DFT results

Crystal; Symmetry; Method; Plasma frequency [eV]; Square root of the mean-square Fermi velocity [×10⁵ m/s]; Interconnect figure of merit ρλ [×10⁻¹⁶ Ω m²]; Minimum plasma energy ħω_p [eV]; Largest principal plasma frequency [eV]; Product of bulk resistivity and mean free path (ρ_0λ) along the optimal axis [×10⁻¹⁶ Ω m²]
Pd2 Y1 Zn10; Fmmm; r2SCAN; 5.43; 6.59; 11.9; 5.23; 5.62; 11.7